V_O+NH defect near the interface of orthorhombic-phase Hf0.5Zr0.5O2(100) on amorphous SiO2, in o-Hf0.5Zr0.5O2, 0.3 Å away from interface 1; r²SCAN (remark: one site in one model; a metastable level in HSE06; the passivant doesn't stay bonded at the defect; a nearby site is lower; a lower state of another sort isn't counted; includes a wider rearrangement of the stack; its depth differs with its charge; the same calculation in HSE06 missed its lab check); position of the +3/+2 level above the valence-band top of orthorhombic Hf0.5Zr0.5O2 1.49 eV
interstitial-type H defect near the interface of an orthorhombic Hf0.5Zr0.5O2(100) layer on non-crystalline Al2O3, 0.9 Å into the orthorhombic Hf0.5Zr0.5O2 from interface 2, bonded to 1 O at charge +1, bonded to 1 Al + 1 Hf + 1 Zr at charge -1; HISS (remark: one site in one model; a metastable level in HSE06; the H stays a proton, with its electrons on the stack's own atoms; the same calculation in HSE06 missed its lab check); position of the +1/0 level above the valence-band top of orthorhombic Hf0.5Zr0.5O2 5.70 eV; position of the 0/-1 level above the valence-band top of orthorhombic Hf0.5Zr0.5O2 3.06 eV